{"formula": "La2NiCuSi4", "sg": "Amm2", "xc": "revTPSS", "electronic DOS in a window of about ±0.2 eV centered on the Fermi energy [states/eV per atom]": 0.291}
{"formula": "Y3HfN4", "sg": "Cmmm", "xc": "r2SCAN", "electronic DOS in a window of about ±0.2 eV centered on the Fermi energy [states/eV per atom]": 0.136}
{"formula": "InAg2Sb", "sg": "P2_1/m", "xc": "PBEsol", "electronic DOS in a window of about ±0.2 eV centered on the Fermi energy [states/eV per atom]": 0.347}
{"formula": "MAX-phase Mo2GaC", "case": "[0001] axis strained uniaxially by -2.4%", "xc": "LDA", "electronic DOS in a window of about ±0.2 eV centered on the Fermi energy [states/eV per atom]": 0.568}
{"formula": "η-Cu2In", "sg": "P6_3/mmc", "xc": "vdW-DF-C09", "electronic DOS in a window of about ±0.2 eV centered on the Fermi energy [states/eV per atom]": 0.175}
{"formula": "Pd6CoAl2", "sg": "Fmmm", "case": "+1% biaxial strain in the (001) plane", "xc": "PBEsol", "electronic DOS in a window of about ±0.2 eV centered on the Fermi energy [states/eV per atom]": 0.818, "spin polarization near the Fermi level [%]": -59.29, "largest single-site spin moment (m_max) [μ_B]": 1.746, "E_strain [meV atom⁻¹]": 1.604, "mean in-plane stress (negative in compression) [GPa]": 1.828}
{"formula": "ZrTa3Pt2Ge4", "sg": "Cm", "xc": "r2SCAN+SOC", "electronic DOS in a window of about ±0.2 eV centered on the Fermi energy [states/eV per atom]": 0.355}
{"formula": "KHg4Bi3", "sg": "P4/mmm", "case": "biaxial ε∥ = -4.5%, (001) plane", "xc": "r2SCAN", "remark": "doubtful", "electronic DOS in a window of about ±0.2 eV centered on the Fermi energy [states/eV per atom]": 0.442}